DFT results

Task: estimate the r²SCAN result for BaCaSn3 [#131].
Answer: wavelength (dip in reflectance) 480 nm and reflectance (dip in reflectance) 48 %

Q: What does r²SCAN give for Ba3In4Sn2 [#12]?
A: The unscreened plasma energy of free electrons is 2.03 eV, the least unscreened plasma energy over polarisations is 1.69 eV, the lowest plasmon is 10.12 eV, the sunlight absorbed by an opaque piece is 53 %, the daylight through a 10 nm film is 27 % and the width of hyperbolic range is 0.00 eV.